Computed values

triclinic MgS3Ti (P1) | MACE-MPA-0 (machine-learned potential) | shear modulus (Hill average) 27.43 GPa | Young's modulus (Hill average) 65.93 GPa | Poisson's ratio (Hill average) 0.202 | longitudinal speed of sound in a polycrystal 5.146 km/s | transverse speed of sound in a polycrystal 3.146 km/s | elastic Debye temperature 379.9 K
Fe2CoNiB4 (Pm) | PET-OMat-S (machine-learned potential) | shear modulus (Hill average) 136.6 GPa | Young's modulus (Hill average) 350.5 GPa